Computed values

La5IrS4 (space group I4/m)
functional: r²SCAN+rVV10
mean Bader basin volume V_Bader of La: 22.2 Å^3
mean Bader basin volume V_Bader of Ir: 33.7 Å^3
mean Bader basin volume V_Bader of S: 28.4 Å^3

MgFe2O4 (space group Cmcm)
functional: r²SCAN+U
mean Bader basin volume V_Bader of Mg: 4.8 Å^3
mean Bader basin volume V_Bader of Fe: 7.4 Å^3
mean Bader basin volume V_Bader of O: 12.1 Å^3

Y3CuZn3 (space group C2/m)
functional: r²SCAN
mean Bader basin volume V_Bader of Y: 18.2 Å^3
mean Bader basin volume V_Bader of Cu: 20.0 Å^3
mean Bader basin volume V_Bader of Zn: 25.1 Å^3

Ca3Ni6SiB2 (space group R-3m)
functional: r²SCAN
mean Bader basin volume V_Bader of Ca: 12.3 Å^3
mean Bader basin volume V_Bader of Ni: 14.5 Å^3
mean Bader basin volume V_Bader of Si: 19.9 Å^3
mean Bader basin volume V_Bader of B: 8.3 Å^3

Ba2FeScAsO3 (space group P4/nmm)
functional: r²SCAN
mean Bader basin volume V_Bader of Ba: 24.1 Å^3
mean Bader basin volume V_Bader of Fe: 13.9 Å^3
mean Bader basin volume V_Bader of Sc: 9.1 Å^3
mean Bader basin volume V_Bader of As: 28.4 Å^3
mean Bader basin volume V_Bader of O: 15.1 Å^3

NaCu2TaS4 (space group Ama2)
functional: r²SCAN
mean Bader basin volume V_Bader of Na: 11.0 Å^3
mean Bader basin volume V_Bader of Cu: 13.9 Å^3
mean Bader basin volume V_Bader of Ta: 14.1 Å^3
mean Bader basin volume V_Bader of S: 32.8 Å^3

Na2TlCrBr6 (space group R3)
functional: r²SCAN+U+rVV10
mean Bader basin volume V_Bader of Na: 9.6 Å^3
mean Bader basin volume V_Bader of Tl: 32.0 Å^3
mean Bader basin volume V_Bader of Cr: 10.3 Å^3
mean Bader basin volume V_Bader of Br: 38.5 Å^3

Sr2CuHfS5 (space group Cmc2_1)
functional: r²SCAN
mean Bader basin volume V_Bader of Sr: 18.2 Å^3
mean Bader basin volume V_Bader of Cu: 12.9 Å^3
mean Bader basin volume V_Bader of Hf: 12.4 Å^3
mean Bader basin volume V_Bader of S: 27.7 Å^3

MgFeW2N4 (space group P21/m)
functional: r²SCAN
mean Bader basin volume V_Bader of Mg: 4.5 Å^3
mean Bader basin volume V_Bader of Fe: 9.1 Å^3
mean Bader basin volume V_Bader of W: 10.7 Å^3
mean Bader basin volume V_Bader of N: 11.0 Å^3

Sr2PdCuGa4 (space group Amm2)
functional: r²SCAN
mean Bader basin volume V_Bader of Sr: 20.1 Å^3
mean Bader basin volume V_Bader of Pd: 22.7 Å^3
mean Bader basin volume V_Bader of Cu: 17.5 Å^3
mean Bader basin volume V_Bader of Ga: 22.6 Å^3

Ti6AlSb (space group Amm2)
functional: r²SCAN
mean Bader basin volume V_Bader of Ti: 14.5 Å^3
mean Bader basin volume V_Bader of Al: 22.4 Å^3
mean Bader basin volume V_Bader of Sb: 28.6 Å^3

Ni2PdSe4 (space group Fd-3m)
functional: r²SCAN
mean Bader basin volume V_Bader of Ni: 10.7 Å^3
mean Bader basin volume V_Bader of Pd: 21.3 Å^3
mean Bader basin volume V_Bader of Se: 22.1 Å^3

AuSnPSe3 (space group P-1)
functional: r²SCAN+rVV10
mean Bader basin volume V_Bader of Au: 24.0 Å^3
mean Bader basin volume V_Bader of Sn: 26.4 Å^3
mean Bader basin volume V_Bader of P: 20.0 Å^3
mean Bader basin volume V_Bader of Se: 29.1 Å^3

Ba3Ga3Si2 (space group Cmcm)
functional: r²SCAN
mean Bader basin volume V_Bader of Ba: 29.6 Å^3
mean Bader basin volume V_Bader of Ga: 27.4 Å^3
mean Bader basin volume V_Bader of Si: 29.1 Å^3

Gd2Ag (space group I4/mmm)
functional: r²SCAN
mean Bader basin volume V_Bader of Gd: 25.5 Å^3
mean Bader basin volume V_Bader of Ag: 30.7 Å^3

CaYPd5Si2 (space group P4/mmm)
functional: r²SCAN
mean Bader basin volume V_Bader of Ca: 11.7 Å^3
mean Bader basin volume V_Bader of Y: 14.7 Å^3
mean Bader basin volume V_Bader of Pd: 19.7 Å^3
mean Bader basin volume V_Bader of Si: 14.3 Å^3